formula  space group  system  theory  remark  result
surface reaction CH3N(CH3)CHCHN(CH3)CH3* → CH3N(CH2)CHCHN(CH3)CH3* + H* on the Ni-terminated δ-Ni2Si(100) surface (axes b < a < c)  -  -  r2SCAN+rVV10//rev-vdW-DF2  the same calculation in rev-vdW-DF2 missed its lab check  activation barrier relative to the adsorbed reactant 0.78 eV; ETS − E(gas-phase reactant) -1.95 eV
amorphous indium-zinc oxide (2:1 In:Zn)  -  O atom (of those within 4 Å) whose 1s level changes most at interstitial H (charge -1)  LAK ΔSCF on r2SCAN geometries  not checked against measurements; a learned potential made the glass; without the cell's charged background, about 0.2 eV higher per unit of positive charge; some sites aren't minima in HSE06; most sites probably have a lower form  mean O 1s core-level binding-energy shift over 8 sites (relative to the O mean in the defect-free film) -0.21 eV; O 1s core-level binding energy shift relative to the O average in the defect-free film (minimum over 8 sites) -0.60 eV; O 1s BE shift vs. the defect-free film's O mean (highest of 8 sites) 0.11 eV
gas-phase dissociative ionization e⁻ + GeMe2Br2 → GeMeBr2 + CH3⁺ + 2 e⁻  -  -  r2SCAN-D4//ωB97X-D3(BJ)  not checked against measurements  thermochemical threshold at 0 K 13.15 eV
gas-phase dissociative electron attachment e⁻ + MoCpCl(CO)2 → MoCp(CO)2 + Cl⁻  -  -  B2GP-PLYP-D3(BJ)//ωB97X-D3(BJ)  not checked against measurements; a ground state's spin is unsure  thermochemical threshold at 0 K 0.49 eV
4H-SiC  -  substitutional Fe on the Si site (Fe_Si), 4H polytype, charge +2, spin 1, on the hexagonal site of Si, about C3v symmetry, nucleus: C with 1 Fe at 1.91 Å and 3 Si at 1.92 to 1.93 Å, 1.91 Å from the atom with the most spin, mean of 3 alike  HSE06  may be spin-contaminated  principal ¹³C hyperfine coupling constant of smallest magnitude -5.82 MHz; A(¹³C) principal value (second largest in magnitude) -6.09 MHz; ¹³C hyperfine principal value Azz (largest in magnitude) -24.5 MHz; core-polarization contribution to the ¹³C isotropic hyperfine coupling constant 10.1 MHz
amorphous oxide with a metal composition of In:Ga:Zn = 1:1:4  -  Zn atom (bonded to 5 O; 3.52 Å from the defect) at an O vacancy holding one H (charge +1; as H on metal; the missing O was bonded to 1 In, 1 Ga and 1 Zn; nearest metals In at 1.8 Å, Zn at 2.5 Å, Ga at 2.6 Å, In at 3.2 Å and Zn at 3.4 Å)  LAK on r2SCAN geometries  such values missed their lab check; a learned potential made the glass; the sign means little, as η is near 1  ⁶⁷Zn quadrupole coupling constant (C_Q) 23.3 MHz
AlCu  C2/m, #12  substitutional Mg on the Cu site (Mg_Cu), the 4i Cu position whose shortest interatomic distance is 2.38 Å, to Al, lattice parameter β = 125°  RPBE  not checked against measurements  formation energy relative to the most stable Mg site in the extreme Cu-rich limit, where a native defect has zero formation energy 1.37 eV; formation energy relative to the most stable Mg site in the extreme Al-rich limit, where a native defect has zero formation energy 0.57 eV; formation energy relative to the most stable Mg site, at the midpoint of the chemical potential range 0.97 eV
clean Mo(110)  -  adsorbed product of the step Pt(MeCp)Me3 → Pt(MeCp)Me2* + Me*, adsorbed at an areal density of 0.89/nm²  r2SCAN on r2SCAN+rVV10 geometries  the product may have lower forms  post-adsorption work function φ 3.76 eV
a-InGaZnO4 at a low density of 5.24 g/cm³  -  O atom (bonded to 2 In, 1 Ga and 1 Zn at 1.91 to 2.35 Å), pristine, quenched model 2  r2SCAN with semicore states  such values missed their lab check; a learned potential made the glass  ¹⁷O C_Q 3.64 MHz
unsupported 6-cation-layer slab model of the (11-20) surface of α-Al2O3 (corundum, R-3c)  -  planes indexed using lattice constants 4.8, 4.8, 13.0 Å, after adsorption of 2 H2O on each face of the 36 Å² cell  r2SCAN+rVV10  not checked against measurements  mean bond length of surface oxygen with 3 cation neighbours 1.83 angstrom; average q_Bader of surface O bound to 3 cations -1.65 e; mean bond length of surface oxygen with 4 cation neighbours 1.92 angstrom; average q_Bader of surface O bound to 4 cations -1.67 e; mean d(M–OH) for surface OH bonded to 1 cation 1.81 angstrom; average Bader charge per surface OH with 1 cation neighbor -0.80 e
the gas-phase ion-pair formation e⁻ + NiCl2(NH3) → NiCl2⁻ + NH3⁺ + e⁻  -  -  ωB97M-V//ωB97X-D3(BJ)  not checked against measurements  thermochemical threshold at 0 K 8.35 eV
AlRu  Pm-3m, #221  step along [011] on the Al-terminated (100) surface, unreconstructed, stoichiometric single-layer step, from vicinal (3 -1 1) with terrace width 6.3 Å, most stable edge termination in PBEsol at midpoint chemical potentials, its lowest-coordinated atom being 6-fold coordinated Al  RPBE on rescaled PBEsol geometries  such dipoles came out smaller than the few measured ones  step-edge dipole p_step per unit cell along the step (positive if the work function drops) -0.697 D